Calculated properties

## alpha-Al2O3 (R-3c), Ru on Al's site, charge +2, spin 3/2, about C3 symmetry, nucleus: Al with 6 O at 1.80 to 2.06 Å, 2.88 Å from the atom with the most spin, mean of 3 alike
DD-PBE0 on HSE06 geometries results
remark: the isotropic part lacks core polarization
isotropic ²⁷Al hyperfine coupling a: 4.19 MHz
axial ²⁷Al hyperfine coupling b (A∥ = a + 2b): 0.98 MHz

## 2H-aluminium nitride, Pd on the Al site (Pd_Al), charge +1, spin 1, about C3v symmetry, nucleus: Al with 4 N at 1.87 to 1.89 Å, 3.18 Å from the atom with the most spin, mean of 6 alike
PBEsol on HSE06 geometries results
remark: the isotropic part lacks core polarization
isotropic ²⁷Al hyperfine coupling a: 1.84 MHz
axial ²⁷Al hyperfine coupling b (A∥ = a + 2b): 0.90 MHz